{"formula": "KLaSn2O6", "sg": "Amm2", "case": "-2% biaxial strain in the (010) plane", "xc": "DFT (PBE)", "first-shell K bond distance (max.) [Å]": 3.071, "strain perpendicular to the (010) plane [%]": 1.447}
{"formula": "KFeCl3", "sg": "Pnma", "case": "-0.75% biaxial strain in the (010) plane", "xc": "DFT (PBEsol)", "first-shell K bond distance (max.) [Å]": 3.295, "strain perpendicular to the (010) plane [%]": 0.575}
{"formula": "lisitsynite (KBSi2O6)", "case": "-3% [001] uniaxial strain", "xc": "DFT (r2SCAN)", "first-shell K bond distance (max.) [Å]": 2.653, "strain averaged over the two transverse directions [%]": 0.569}
{"formula": "potassium stannate", "sg": "Pnma", "xc": "DFT (PBEsol)", "first-shell K bond distance (max.) [Å]": 3.037}
{"formula": "K2Sn2Se5", "sg": "C2/c", "case": "biaxial ε_∥ = -1%, (010) plane", "xc": "DFT (PBEsol)", "first-shell K bond distance (max.) [Å]": 4.126, "strain perpendicular to the (010) plane [%]": 1.278}
{"formula": "KScZr2O6", "sg": "Amm2", "xc": "DFT (PBEsol)", "first-shell K bond distance (max.) [Å]": 3.682}
{"formula": "K4Cl3Br", "sg": "Pmmm", "case": "biaxial ε_∥ = +2.4%, (010) plane", "xc": "DFT (LDA)", "first-shell K bond distance (max.) [Å]": 3.784, "strain perpendicular to the (010) plane [%]": -1.932}